Computed values

Task: estimate the r2SCAN+rVV10 result for monoclinic Tl$_2$LaHoS$_4$ (space group P2/m).
Answer: electron DOS mass m$_{de}$ 1.7 m0, CB effective density of states at room temperature 5.3e+19 cm⁻³, energy difference between the first and second conduction bands 0.03 eV, hole effective mass m$_h$* 0.41 m0, valence band DOS mass 0.44 m0 and effective density of states for holes at room temperature 7.2e+18 cm⁻³

Task: estimate the r2SCAN+rVV10 result for Cs2ThI8 (space group C2/m).
Answer: mean Bader basin volume V$_{Bader}$ of Cs 41.4 Å3, mean Bader basin volume V$_{Bader}$ of Th 23.1 Å3 and mean Bader basin volume V$_{Bader}$ of I 53.5 Å3